{"formula": "beryllium telluride", "sg": "F-43m", "case": "in shear on (111) along [11-2], other stresses relaxed", "xc": "DFT (r2SCAN)", "relative change in shear-plane spacing at 42% shear strain [%]": 0.2, "relative change in shear-plane spacing at 45.5% shear strain [%]": 0.6}
{"formula": "Ti5Si3(0001) slab with one Ge atom substituted at the Si site 2.6 Å below its Si/Ti-terminated surface", "xc": "r2SCAN+rVV10 on rescaled rev-vdW-DF2 geometries", "remark": "the same calculation in rev-vdW-DF2 missed its lab check on pure metals; the slab may have a lower magnetic state; reference state: run without spin, though it may be magnetic", "energy of the impurity at this site relative to the same kind of site 5.1 Å deep (negative means more stable here) [eV]": 0.01}
{"formula": "extra H atom at an interstitial site near the amorphous Y2O3/amorphous SiO2 interface", "case": "3.7 Å into the amorphous Y2O3 from interface 1, bonded to 1 O at charge +1, bonded to 3 Y at charge -1", "xc": "hybrid DFT (HSE06)", "remark": "one site in one model; includes a wider rearrangement of the stack; the H stays a proton, with its electrons on the stack's own atoms; its depth differs with its charge; this method missed its lab check", "effective U for charge state 0 [eV]": -2.87}
{"formula": "zinc-blende gallium(III) arsenide", "sg": "F-43m", "case": "complex of gallium-site tin and arsenic-site nitrogen, charge 0, C3v symmetry", "xc": "PBEsol at r2SCAN's lattice", "average N–Ga bond length (3 bonds of the defect N, 64-site supercell, single k-point) [Å]": 2.045}
{"formula": "layered hexagonal (held flat) AlN with Ca on 16.7% of the cation sites and Hf on 16.7% of the cation sites", "case": "clamped to the wurtzite phase's (0001) plane at 0% biaxial strain, one quasi-random Al32Ca8Hf8N48 cell", "xc": "HSE06 on r2SCAN+rVV10 geometries", "remark": "this method missed its lab check", "computed E_gap (counting any defect levels) [eV]": 1.92}
{"formula": "silicon carbide", "sg": "P6_3mc", "case": "chromium on the silicon sublattice at a threading edge dislocation with b = 1/3⟨11-20⟩, 4H polytype, Burgers vector 1/3⟨11-20⟩, line along [0001], glide plane (1-100), lowest core structure found, one defect per 10.1 Å of line", "xc": "DFT (r2SCAN)", "remark": "not checked against measurements", "(0/-1) transition level above the bulk valence band maximum for the defect at the dislocation core [eV]": 1.14, "Fermi level above the bulk VBM at which the defect in the bulk changes between charge states 0 and -1 [eV]": 2.19}
{"formula": "hydroxylated α-Al2O3(0001) (15.3 bridging OH/nm²)", "case": "N atom (in a molecule with no bond to the surface; bonded to 3 C; one of 2 alike) of intact adsorbed 1,3-dimethylimidazol-2-ylidene, coverage 0.73 per nm²", "xc": "HSE06 ΔSCF on r2SCAN+rVV10 geometries", "remark": "not checked against measurements", "core-level N 1s binding-energy shift relative to N bonded to 3 C in gaseous IMe [eV]": -0.28}
{"formula": "amorphous indium gallium oxide with an atomic In:Ga ratio of 3:1", "case": "In atom (bonded to 5 O; 3.48 Å from the defect) at interstitial H (charge -1; as a hydroxyl; nearest metals In at 2.4 Å, In at 2.6 Å, In at 2.8 Å, In at 2.8 Å and In at 3.5 Å)", "xc": "DFT (r2SCAN)", "remark": "such values missed their lab check, which had only other elements; a learned potential made the glass; it may ionize in a larger cell; metals trap two of the electrons, and in HSE06 such forms are almost never as stable as charge +1; includes a lasting rearrangement of the glass", "QCC C_Q for In-115 [MHz]": 235, "ηQ": 0.89}
{"formula": "antipolar orthorhombic Pbca Hf0.5Zr0.5O2 with 3.12% uncompensated O vacancies on the O sites", "case": "clamped to the polar phase's (001) plane at -2% biaxial strain, in its own lowest orientation, one quasi-random Hf16Zr16O62 cell", "xc": "r2SCAN+rVV10", "remark": "not checked against measurements", "energy relative to the polar o-phase (Pca2_1) film [meV per formula unit]": -45.1}
{"formula": "monoclinic hafnium dioxide", "sg": "P2_1/c", "case": "complex of hafnium-site strontium and oxygen-site carbon, charge -2, on the O site with 3 Hf at 2.04 to 2.14 Å", "xc": "DFT (r2SCAN)", "q_Bader(O) averaged over 2 atoms 3.0 Å from the defect center [e]": -1.33, "q_Bader(O) averaged over 2 atoms 3.1 Å from the defect center [e]": -1.34, "Hf Bader charge (one atom, 3.4 Å from the defect center) [e]": 2.58, "O Bader charge (one atom, 3.5 Å from the defect center) [e]": -1.36, "q_Bader(O) averaged over 2 atoms 3.9 Å from the defect center [e]": -1.35}
{"formula": "polar Pca2_1 Hf0.5Zr0.5O2(001) slab between the Ti faces of two TiN(111) electrodes shorted together", "case": "8 cation planes thick, ordered alloy, rock-salt TiN strained to fit the film, single domain, polarization counted from cubic fluorite, with Ge in place of all the outermost cations at its top interface, at the top electrode", "xc": "RPBE on r2SCAN+rVV10 geometries", "remark": "the same calculation in r2SCAN+rVV10 missed its lab check; an interface reacted; includes any change in the interface's bonding", "n-type SBH difference between polarization states (away from minus toward the electrode) [eV]": 0.56}
{"formula": "substitutional P_Al at the coincidence boundary between NiAl (110) and two graphene sheets", "case": "one solute atom per 1.04 nm², matched at 9:20 surface cells, rotated by 30°, graphene strained by 0.8% and -1.2%", "xc": "rev-vdW-DF2", "remark": "the same calculation in r2SCAN missed its lab check; an idealized interface, with no sites tried inside the graphene", "solute-induced change in the work of separation per solute atom in the Rice-Wang model, solute on the NiAl side after fracture (negative = embrittling) [eV]": 0.02}
{"formula": "gas-phase reaction WCl5 + SiH(OSiH3)3 → WHCl4 + SiCl(OSiH3)3", "case": "second reactant: a molecular model of a hydride; surface modeled: silica", "xc": "ωB97X-D3(BJ)", "reaction entropy ΔSr (298 K, 1 bar) [J/(mol K)]": 31.0}
{"formula": "SiMe3(NHSiMe3) adsorbed on bare β-Si3N4(0001)", "case": "coverage 0.67 per nm², intact", "xc": "ωB97M-V//r2SCAN+rVV10", "remark": "not checked against measurements; the surface is metastable, as it has a lower form; at best metastable, as a reacted form is lower in r2SCAN+rVV10", "E_ads (negative for stable adsorption) [eV]": -2.32}
{"formula": "CH3CH2O adsorbed on a (0001) ruthenium surface already carrying 2.5 acetylacetonate groups per square nanometer", "case": "1.59 nm² cell, acac: acetylacetonate", "xc": "optB88-vdW//rev-vdW-DF2", "remark": "the same calculation in rev-vdW-DF2 missed its lab check on clean surfaces; an adsorbed state may be short-lived", "formation energy referenced to gas-phase CH4, H2O and H2 [eV]": 0.81}
{"formula": "carbon", "sg": "Fd-3m", "case": "B interstitial at the Lomer dislocation, Burgers vector 1/2⟨110⟩, line along ⟨110⟩, glide plane (001), core structure: 5/7 ring, one defect per 10.1 Å of line", "xc": "dielectric-dependent r2SCAN hybrid on r2SCAN geometries", "remark": "the same calculation in r2SCAN missed its lab check in Si; the crystal between the cell's cores is strongly sheared", "dislocation binding energy of the defect with charge -1, positive if attractive [eV]": 7.81}
{"formula": "hexagonal gallium(III) nitride", "case": "complex of gallium-site beryllium and nitrogen-site arsenic, charge +1, atom: Be with 3 N at 1.68 to 1.74 Å and 1 As at 2.21 Å, part of the defect", "xc": "r2SCAN ΔSCF", "remark": "such values missed their lab check, which had only other elements", "Be 1s core-level shift with respect to Be_Ga in the -1 charge state [eV]": 0.80}
{"formula": "(110) surface of NiF2", "case": "reaction NiI* + F* → Ni vacancy + NiFI(g) at a top Ni atom (originally bonded to 5 F), 1.20 nm² cell", "xc": "RPBE//r2SCAN+rVV10", "remark": "not checked against measurements", "E_des of the etch product [eV]": 2.20}
{"formula": "vitreous Hf2Si2O5N2", "case": "reaction Hf-N + H2 → Hf-H + H-N of one molecule with one Hf-N bond, lowest found in a search over such bonds", "xc": "r2SCAN on r2SCAN+rVV10 geometries", "remark": "the same calculation in r2SCAN+rVV10 missed its lab check on reaction energies; a learned potential made the glass; the search is unsure in glasses with a metal; the attacked bond doesn't fully break", "reaction energy relative to the gas-phase molecule and the pristine glass (negative = exothermic) [eV]": -0.39}
{"formula": "gaseous Hf(GeH3)(NMe2)3", "case": "name: tris(dimethylamido)(germyl)hafnium", "xc": "binary-encounter-Bethe (BEB) theory on Hartree-Fock orbitals with an ωB97M-V threshold", "remark": "not checked against measurements", "peak total electron-impact ionisation cross-section [Å²]": 32.7, "energy of the electron-impact ionisation cross-section maximum [eV]": 71}
{"formula": "the first transition state in the aqueous cleavage of the Si-H bond of Si-H on the dimer of a nine-atom cage cut from Si(100) and capped with H (a cluster model of silicon) by OH⁻ with N(CH3)4⁺", "case": "3 further explicit waters, etchant at 1 mol/L, its parts already together, associative path; at this point: Si-O forms", "xc": "B3LYP-D4/C-PCM", "Si–H(leaving group) distance [Å]": 1.482, "imaginary frequency (absolute value) [cm^-1]": 102, "incipient Si–O bond length [Å]": 2.429, "forming bond–leaving group bond angle [°]": 76}
{"formula": "amorphous In-Ga oxide (In:Ga = 2:1)", "case": "O atom (bonded to 2 In and 1 Ga at 1.90 to 2.18 Å), defect-free, quenched sample 3", "xc": "r2SCAN with semicore states", "remark": "such values missed their lab check; a learned potential made the glass", "¹⁷O quadrupole coupling C_Q (eQV_zz/h) [MHz]": 3.58}
{"formula": "a-Al2O3 on a-InGaZnO4", "case": "Al atom (bonded to 4 O at 1.78 to 1.86 Å and 1 Cl at 2.49 Å; bonded to the added Cl; at the interface) at an O vacancy with added 2 Cl (charge +2; 1.2 Å into the amorphous InGaZnO4 from the interface) in a stack", "xc": "hybrid DFT (HSE06)", "remark": "one small model of the interface; includes a wider rearrangement of the stack", "ground-state intrinsic atomic orbital (IAO) charge on the aluminum atom [e]": 1.25}
{"formula": "wurtzite ZnO with Ca on 50% of the cation sites", "case": "stress-free, one quasi-random Zn24Ca24O48 cell", "xc": "DFT-LDA", "remark": "the same calculation in r2SCAN+rVV10 missed its lab check", "high-frequency relative permittivity ε∞ perpendicular to c": 3.94, "optical dielectric constant along the c-axis": 3.97}
{"formula": "dimer-reconstructed (100) face of Si0.5Ge0.5 with OH bound to each dimer's silicon atom and H to its germanium partner, alternating sides along the row", "case": "etch step (*Ge)2(*GeH)Si(OH) + HF(g) + HF(g) → (*Ge)2(*GeH)SiF + HF(g) + H2O(g) (HF replacing OH, with a second HF as the proton's relay), at the Si that starts bonded to O at 1.66, Ge at 2.39, Ge at 2.39 and Ge at 2.46 Å, whose 1.66 Å bond breaks, 1.22 nm² cell", "xc": "transition-state theory on rev-vdW-DF2//r2SCAN+rVV10", "remark": "r2SCAN+rVV10 missed its lab check on barriers; one random arrangement of the alloy", "log10 of the rate constant in s⁻¹ for passage from the adsorbed state through the TS at 25 °C": -2.9, "log10 of the rate constant in s⁻¹ for passage from the adsorbed state through the TS at 250 °C": 3.5, "log10 of the rate constant in s⁻¹ for passage from the adsorbed state through the TS at 600 °C": 6.8}
{"formula": "reaction Rh(hfac)(CO)2* → Rh(CO)2* + hfac* on Rh(211) precovered with 10.1 H per nm²", "case": "1.78 nm² cell, hfac: hexafluoroacetylacetonate", "xc": "harmonic transition-state theory on r2SCAN+rVV10//rev-vdW-DF2", "remark": "the same calculation in rev-vdW-DF2 missed its lab check on clean surfaces' barriers; the barrier may be far too high, as the path may not begin at the reactant's lowest pose; DFT didn't follow the whole path; the slab's lower magnetic state isn't used; may be too fast, as any rise to the separated fragments isn't counted", "lg(k_fwd/s⁻¹) at 200 °C": 1.3, "lg(k_fwd/s⁻¹) at 300 °C": 3.5, "lg(k_fwd/s⁻¹) at 400 °C": 5.1, "log10 γ (reaction probability per gas-phase collision with the surface, no blocking by the layer, 300 °C)": 0.0}
{"formula": "anatase titania", "case": "titanium-site scandium, charge 0, spin 1/2, about C2v symmetry", "xc": "DD-PBE0 on HSE06 geometries", "remark": "a lower, rearranged state exists", "combined contribution of all oxygen atoms to the net spin magnetisation [electrons]": 1.06, "combined contribution of all scandium atoms to the net spin magnetisation [electrons]": 0.00, "combined contribution of all titanium atoms to the net spin magnetisation [electrons]": -0.06}
{"formula": "cubic ZnS (F-43m) with I on 1.56% of the S sites (4.0×10²⁰ cm⁻³)", "case": "periodic array of neutral dopants, at the undoped r2SCAN lattice, no spin-orbit coupling", "xc": "LAK on r2SCAN geometries", "remark": "not checked against measurements", "EF − E_CBM of the pure host at equal electron concentration with a homogeneous compensating background charge [eV]": 0.680}
{"formula": "isolated-molecule (gas-phase) reaction Hf(N(CH3)2)4 + HCOOH → Hf(N(CH3)2)3(HCOO) + HN(CH3)2", "xc": "r2SCAN-D4//ωB97X-D3(BJ)", "remark": "the same calculation in ωB97M-V missed its lab check on transition metals' reaction enthalpies", "ΔrH(298 K) [kJ mol⁻¹]": -109.2}
{"formula": "Al2O3 on Al0.25Ga0.75N(0001)", "case": "added F atom (bonded to 1 Al at 1.91 Å; 1.4 Å into the Al0.25Ga0.75N from the interface at the Ga face (0001) of Al0.25Ga0.75N) at an N vacancy with added F (charge +2; 1.4 Å into the Al0.25Ga0.75N from the interface at the Ga face (0001) of Al0.25Ga0.75N) in a stack", "xc": "hybrid DFT (HSE06)", "remark": "one small model of the interface; the glass has partly ordered", "ground-state intrinsic atomic orbital (IAO) charge on the fluorine atom [e]": -0.46}
{"formula": "amorphous InGaZnO4 of low density (4.75 g/cm³)", "case": "O atom (neighbours Ga at 1.84 Å (which has 5 O), Ga at 1.87 Å (5 O), In at 2.09 Å (4 O)), defect-free, quenched sample 7, 1 eV broadening, energy scale calibrated to ZnO's measured peak", "xc": "r2SCAN with a full core hole", "remark": "such values missed their lab check; a learned potential made the glass", "oxygen K-edge photoabsorption onset (defined by σ reaching 0.25 Mb) [eV]": 532.17, "O K-edge XAS intensity-weighted average energy (IWAE, 528–548 eV) [eV]": 539.13, "O K-edge XAS peak position (1st of 3 peaks) [eV]": 534.9, "E_peak (O K-edge XAS, 2nd of 3 peaks) [eV]": 540.1, "position of the 3rd of 3 oxygen K-edge X-ray absorption peaks [eV]": 545.2}
{"formula": "As vacancy with 2 added F near the interface of Al2O3 on As-terminated In0.5Ga0.5As(001)", "case": "1.1 Å into the In0.5Ga0.5As from interface 1, the upper As-terminated (001) face of In0.5Ga0.5As against Al2O3", "xc": "hybrid DFT (HSE06)", "remark": "one site in one model", "net spin moment, q = -1 [μB]": 0.00}